Crystal  Symmetry  Case  Method  Remark  ZPL (h⁺ capture at q = +3) [eV]  Franck–Condon shift for hole capture at charge +3 [eV]  Mean phonon energy ħω for hole capture at q = +3 [meV]  Lower bound on the Huang–Rhys factor S for hole capture in charge state +3  Classical nonradiative hole-trapping barrier (defect charge +3 before capture) [eV]  PL peak position for radiative hole capture by the +3 charge state [eV]
TiHf<sub>7</sub>O<sub>16</sub>  P1  interstitial Ti  r2SCAN with HSE06 band edges  further charges may be stable  2.82  1.01  66  15.3  0.81  1.81